* TiO2(101) (P42/mnm)/CoF2(101) (P42/mnm) heterostructure: r2SCAN+rVV10 with HSE06 band edges valence band lineup (TiO2 measured from CoF2) -0.58 eV, conduction band lineup (TiO2 measured from CoF2) -2.17 eV
* wurtzite-structured ZnO(10−10)/Cu(111) interface: r2SCAN+rVV10 (remark: this method failed a lab check: a work of adhesion's change between two substrates) work of separation (WoS) 1.60 J/m², W_adh (upper limit 2 × metal surface energy) 1.60 J/m², contact angle (CA) 98 °
* Hf3AlN(001) (Cmcm) on MoSe2(0001) (P63/mmc): r2SCAN+rVV10 (remark: this method failed a lab check: work of separation) work of interfacial separation 1.25 J/m²
* Pm-3m CsAu(110) on F-43m GaSb(110): r2SCAN+rVV10 with HSE06 band edges valence band lineup (CsAu measured from GaSb) -1.23 eV, conduction band lineup (CsAu measured from GaSb) -0.77 eV
* interstitial fluorine at the interface of germanium grown on (001)-oriented silicon, 1.69×10¹⁴/cm²: HSE06 energy change on moving the impurity from bulk silicon to the interface -0.08 eV, energy change on moving the impurity from bulk germanium to the interface -0.09 eV, transfer energy from bulk Si to bulk Ge 0.01 eV
* ScIn3 on InAlP2(001): r2SCAN with HSE06 band edges (remark: this method failed its lab check) φBn 0.79 eV, φBp 1.44 eV
* PdF4(100) (Fdd2)/AgLaOS(001) (P4/nmm) heterostructure: r2SCAN+rVV10 with HSE06 band edges valence band lineup (PdF4 measured from AgLaOS) -1.53 eV, conduction band lineup (PdF4 measured from AgLaOS) -0.97 eV
* β-(AlxGa1−x)2O3 (x = 0.75)/β-Ga2O3 (substrate: β-Al0.5Ga1.5O3(010)): a dielectric-dependent hybrid with spin–orbit coupling conduction band lineup (β-Ga2O3 measured from β-Al1.5Ga0.5O3) -1.490 eV, computed bandgap of β-Al1.5Ga0.5O3 6.785 eV, computed bandgap of β-Ga2O3 5.159 eV
* BaNb7O9(001) (P4/mmm) on Co2FeAl(100) (Fm-3m): r2SCAN+rVV10 work of interfacial separation 2.13 J/m², shortest interatomic distance across the interface 1.97 Å, contact potential difference -1.22 eV
* P(010) (Cmce) covered by RhSi(110) (P213): r2SCAN+rVV10 with HSE06 band edges (remark: this method failed a lab check: a barrier's change between two metals on one substrate) φBn 0.33 eV, φBp 0.06 eV
* Ga3Co/amorphous HfO2: r2SCAN (remark: a learned potential made the glass; this method failed a lab check: effective work function on HfO₂) WF_eff 3.822 eV
* TaO2(100) (P42/mnm) on BiO2(100) (C2/c): r2SCAN+rVV10 (remark: this method failed a lab check: work of separation) work of interfacial separation 2.78 J/m²
* I-42d CdSiAs2(110) on F-43m BeTe(110): r2SCAN+rVV10 with dielectric-dependent hybrid r2SCAN band edges (remark: not checked against measurements) valence band lineup (CdSiAs2 measured from BeTe) 0.20 eV, conduction band lineup (CdSiAs2 measured from BeTe) -0.99 eV
* InxAl1−xP (x = 0.9375)/In0.8125Ga0.1875As0.5P0.5 (substrate: InP(001)): HSE06 with spin–orbit coupling conduction band lineup (In0.8125Ga0.1875As0.5P0.5 measured from In0.9375Al0.0625P) -0.267 eV, valence band lineup (In0.9375Al0.0625P measured from In0.8125Ga0.1875As0.5P0.5) -0.278 eV, computed bandgap of In0.9375Al0.0625P 1.483 eV, computed bandgap of In0.8125Ga0.1875As0.5P0.5 0.938 eV
* TiGe2(010) (Fddd) on SrCaSi(100) (Pnma): r2SCAN+rVV10 shortest interatomic distance across the interface 2.44 Å, interface dipole Δ 2.94 eV
* InxGa1−xAs (x = 0.5)/GaAs1−xSbx (x = 0.5625) (substrate: InP(001)): HSE06 with spin–orbit coupling conduction band lineup (GaAs0.4375Sb0.5625 measured from In0.5Ga0.5As) 0.470 eV, valence band lineup (In0.5Ga0.5As measured from GaAs0.4375Sb0.5625) -0.429 eV, computed bandgap of In0.5Ga0.5As 0.652 eV, computed bandgap of GaAs0.4375Sb0.5625 0.693 eV
* Na2HgO2(110) (I4/mmm) on GaAs(110) (F-43m): r2SCAN+rVV10 work of interfacial separation 0.62 J/m², shortest interatomic distance across the interface 1.92 Å, interface dipole Δ -2.25 eV
* amorphous HfxGe1−xO2 (x = 0.6) deposited on 4H-SiC: r2SCAN (remark: a learned potential made the glass) insulator mass density ρ 6.587 g/cm³, high-frequency dielectric constant of the insulator 3.379
* LaZn5(0001) (P6/mmm) on Mo2GaC(0001) (P63/mmc): r2SCAN+rVV10 work of interfacial separation 4.32 J/m², shortest interatomic distance across the interface 2.68 Å, contact potential difference 0.06 eV
* LaOs2 contact to AlGaAs2(110): r2SCAN interface energy -1.03 J/m²
* PbI2 on ZrS2: r2SCAN+rVV10 interface binding energy 10.46 meV Å⁻², d_int 3.525 Å, interface dipole Δ -0.085 eV
* V3B2 contact to SiGe(110): r2SCAN with HSE06 band edges (remark: this method failed its lab check) φBn 0.62 eV, φBp 0.41 eV
* Fm-3m Li2O(111) on P63/mmc SrCuAs(0001): r2SCAN+rVV10 work of interfacial separation 1.01 J/m², shortest interatomic distance across the interface 2.39 Å, interface dipole Δ -1.08 eV
* Mg2NF(001) (I41/amd)/NaI(100) (Fm-3m) heterostructure: r2SCAN+rVV10 with HSE06 band edges valence band lineup (Mg2NF measured from NaI) 1.53 eV, conduction band lineup (Mg2NF measured from NaI) 0.73 eV
* Ca2GeO4(010) (Pnma)/CaTiO3(010) (Pnma) heterostructure: r2SCAN+rVV10 with HSE06 band edges valence band lineup (Ca2GeO4 measured from CaTiO3) 0.35 eV, conduction band lineup (Ca2GeO4 measured from CaTiO3) 1.88 eV
* NiSi2 contact to Si(110), with segregated Zr: r2SCAN with HSE06 band edges (remark: this method failed its lab check) φBn 0.26 eV, φBp 0.86 eV
* CaCN2(01-12) (R-3m) on CaHBr(001) (P4/nmm): r2SCAN+rVV10 work of interfacial separation 0.23 J/m², shortest interatomic distance across the interface 3.26 Å, interface dipole Δ 0.02 eV
* Bi in place of Ge or Si at the interface of SiO2 on Si0.5Ge0.5(001), 1.62×10¹⁴ per cm²: HSE06 (remark: energies inside the insulator are largely the cost of charging the slab; an idealized interface; this method failed its lab check) E_rel (Ge site, Si0.5Ge0.5 interior, main interface site = 0) 0.00 eV, relative energy (substituting for Si in atomic layer 3 of Si0.5Ge0.5, vs. main interface site) 0.08 eV, relative energy (substituting for Ge in atomic layer 3 of Si0.5Ge0.5, vs. main interface site) 0.00 eV
* PtS2(0001) (P-3m1) on BaAu2O4(100) (I41/a): r2SCAN+rVV10 work of interfacial separation 1.10 J/m², shortest interatomic distance across the interface 1.56 Å, interface dipole Δ 0.52 eV
* CoPt(001) (P4/mmm) on Cu2CdSnTe4(001) (I-42m): r2SCAN+rVV10 (remark: this method failed a lab check: work of separation) work of interfacial separation 1.99 J/m²
* LaGa2 contact to α-Ga2O3(0001): r2SCAN interface energy -1.10 J/m²
* NiB(111) (Cmcm) on La2BiO2(101) (I4/mmm): r2SCAN+rVV10 work of interfacial separation 1.99 J/m², shortest interatomic distance across the interface 1.41 Å, contact potential difference 3.42 eV